DFT results

| Compound | Space group | Method | Elastic shear modulus [GPa] | Elastic modulus (E) [GPa] |
|---|---|---|---|---|
| MoNi20Zn2B6 | F-43m | r²SCAN | 97 | 258 |
| Ba10CuB5N12 | I-42m | r²SCAN | 32 | 83 |
| MgIn2SiAs4 | I-42m | r²SCAN | 31 | 79 |
| Hf5Al2C3 | R-3m | r²SCAN | 124 | 293 |
| NiPdSi | Pnma | r²SCAN | 66 | 178 |
| NbWO5 | C2/m | r2SCAN+U | 50 | 137 |
| HfTi2Ru3 | P-3m1 | r²SCAN | 110 | 283 |
| Sc8InSe3S9 | P-3m1 | r²SCAN | 19 | 46 |